First-principles data

the gas-phase reaction SiMe3(OH) → SiMe2(OH) + Me by a collision-limit estimate on ωB97M-V//PBE0-D3(BJ) (remark: not checked against measurements) -> log10 of the upper-bound first-order rate constant (s⁻¹) in the high-pressure limit at 200 °C -25.2, log10 of the upper-bound first-order rate constant (s⁻¹) in the high-pressure limit at 300 °C -17.6, log10 of the upper-bound first-order rate constant (s⁻¹) in the high-pressure limit at 400 °C -12.2
gas-phase reaction TiF4(thf) → TiF4 + THF, thf: tetrahydrofuran by a collision-limit estimate on r2SCAN-D4//PBE0-D3(BJ) (remark: not checked against measurements) -> log10 of the upper-bound first-order rate constant (s⁻¹) in the high-pressure limit at 200 °C 10.4, log10 of the upper-bound first-order rate constant (s⁻¹) in the high-pressure limit at 300 °C 11.7, log10 of the upper-bound first-order rate constant (s⁻¹) in the high-pressure limit at 400 °C 12.6
gas-phase reaction YCp2(NiPr2) → YCp2 + NiPr2 by a collision-limit estimate on PBE0-D3(BJ) (remark: not checked against measurements) -> log10 of the upper-bound first-order rate constant (s⁻¹) in the high-pressure limit at 200 °C -16.7, log10 of the upper-bound first-order rate constant (s⁻¹) in the high-pressure limit at 300 °C -10.1, log10 of the upper-bound first-order rate constant (s⁻¹) in the high-pressure limit at 400 °C -5.5
gas-phase reaction BiI3 → BiI2 + I by a collision-limit estimate on r2SCAN-D4//PBE0-D3(BJ) (remark: not checked against measurements) -> log10 of the upper-bound first-order rate constant (s⁻¹) in the high-pressure limit at 200 °C -3.3, log10 of the upper-bound first-order rate constant (s⁻¹) in the high-pressure limit at 300 °C 0.3, log10 of the upper-bound first-order rate constant (s⁻¹) in the high-pressure limit at 400 °C 2.8
gas-phase reaction [GaCl2(OiPr)]2 → 2 GaCl2(OiPr) by a collision-limit estimate on ωB97M-V//PBE0-D3(BJ) (remark: not checked against measurements) -> log10 of the upper-bound first-order rate constant (s⁻¹) in the high-pressure limit at 200 °C -5.3, log10 of the upper-bound first-order rate constant (s⁻¹) in the high-pressure limit at 300 °C -0.6, log10 of the upper-bound first-order rate constant (s⁻¹) in the high-pressure limit at 400 °C 2.6
gas-phase reaction WCl5(OH) → WCl5 + OH by a collision-limit estimate on ωB97M-V//PBE0-D3(BJ) (remark: not checked against measurements; spin-orbit coupling is treated only roughly) -> log10 of the upper-bound first-order rate constant (s⁻¹) in the high-pressure limit at 200 °C -10.9, log10 of the upper-bound first-order rate constant (s⁻¹) in the high-pressure limit at 300 °C -6.0, log10 of the upper-bound first-order rate constant (s⁻¹) in the high-pressure limit at 400 °C -2.5
gas-phase reaction Al(SiH3)3 → Al(SiH3)2 + SiH3 by a collision-limit estimate on ωB97M-V//PBE0-D3(BJ) (remark: not checked against measurements) -> log10 of the upper-bound first-order rate constant (s⁻¹) in the high-pressure limit at 200 °C -14.1, log10 of the upper-bound first-order rate constant (s⁻¹) in the high-pressure limit at 300 °C -8.7, log10 of the upper-bound first-order rate constant (s⁻¹) in the high-pressure limit at 400 °C -4.8
gas-phase reaction BH2(NMe2) → BH2 + NMe2 by a collision-limit estimate on ωB97M(2)//PBE0-D3(BJ) (remark: not checked against measurements) -> log10 of the upper-bound first-order rate constant (s⁻¹) in the high-pressure limit at 200 °C -42.3, log10 of the upper-bound first-order rate constant (s⁻¹) in the high-pressure limit at 300 °C -31.5, log10 of the upper-bound first-order rate constant (s⁻¹) in the high-pressure limit at 400 °C -24.0
gas-phase reaction [Hf(NCO)4]2 → 2 Hf(NCO)4 by a collision-limit estimate on PBE0-D3(BJ) (remark: not checked against measurements) -> log10 of the upper-bound first-order rate constant (s⁻¹) in the high-pressure limit at 200 °C 8.6, log10 of the upper-bound first-order rate constant (s⁻¹) in the high-pressure limit at 300 °C 10.3, log10 of the upper-bound first-order rate constant (s⁻¹) in the high-pressure limit at 400 °C 11.5
gas-phase reaction Ta(OH)5 → Ta(OH)4 + OH by a collision-limit estimate on CCSD(T)//PBE0-D3(BJ) (remark: not checked against measurements) -> log10 of the upper-bound first-order rate constant (s⁻¹) in the high-pressure limit at 200 °C -34.1, log10 of the upper-bound first-order rate constant (s⁻¹) in the high-pressure limit at 300 °C -24.9, log10 of the upper-bound first-order rate constant (s⁻¹) in the high-pressure limit at 400 °C -18.5
the gas-phase reaction InBr3(PH3) → InBr3 + PH3 by a collision-limit estimate on CCSD(T)//PBE0-D3(BJ) (remark: not checked against measurements) -> log10 of the upper-bound first-order rate constant (s⁻¹) in the high-pressure limit at 200 °C 10.3, log10 of the upper-bound first-order rate constant (s⁻¹) in the high-pressure limit at 300 °C 11.4, log10 of the upper-bound first-order rate constant (s⁻¹) in the high-pressure limit at 400 °C 12.2
gas-phase reaction PtI2 → PtI + I by a collision-limit estimate on CCSD(T)//PBE0-D3(BJ) (remark: not checked against measurements; spin-orbit coupling is treated only roughly; a large T1 diagnostic; the program warned about an electronic state) -> log10 of the upper-bound first-order rate constant (s⁻¹) in the high-pressure limit at 200 °C -7.5, log10 of the upper-bound first-order rate constant (s⁻¹) in the high-pressure limit at 300 °C -3.2, log10 of the upper-bound first-order rate constant (s⁻¹) in the high-pressure limit at 400 °C -0.2
gas-phase reaction NbCl4(OMe) → NbCl4 + OMe by a collision-limit estimate on r2SCAN-D4//PBE0-D3(BJ) (remark: not checked against measurements) -> log10 of the upper-bound first-order rate constant (s⁻¹) in the high-pressure limit at 200 °C -16.5, log10 of the upper-bound first-order rate constant (s⁻¹) in the high-pressure limit at 300 °C -10.3, log10 of the upper-bound first-order rate constant (s⁻¹) in the high-pressure limit at 400 °C -6.0
gas-phase reaction YCp2(CF3) → YCp2 + CF3 by a collision-limit estimate on CCSD(T)//PBE0-D3(BJ) (remark: not checked against measurements; the program warned about an electronic state) -> log10 of the upper-bound first-order rate constant (s⁻¹) in the high-pressure limit at 200 °C -22.0, log10 of the upper-bound first-order rate constant (s⁻¹) in the high-pressure limit at 300 °C -14.9, log10 of the upper-bound first-order rate constant (s⁻¹) in the high-pressure limit at 400 °C -9.9
gas-phase reaction PMe2(OH) → PMe2 + OH by a collision-limit estimate on PBE0-D3(BJ) (remark: not checked against measurements) -> log10 of the upper-bound first-order rate constant (s⁻¹) in the high-pressure limit at 200 °C -24.7, log10 of the upper-bound first-order rate constant (s⁻¹) in the high-pressure limit at 300 °C -17.3, log10 of the upper-bound first-order rate constant (s⁻¹) in the high-pressure limit at 400 °C -12.0
the gas-phase reaction AsMe3 → AsMe2 + Me by a collision-limit estimate on ωB97M(2)//PBE0-D3(BJ) (remark: not checked against measurements) -> log10 of the upper-bound first-order rate constant (s⁻¹) in the high-pressure limit at 200 °C -12.0, log10 of the upper-bound first-order rate constant (s⁻¹) in the high-pressure limit at 300 °C -6.7, log10 of the upper-bound first-order rate constant (s⁻¹) in the high-pressure limit at 400 °C -2.9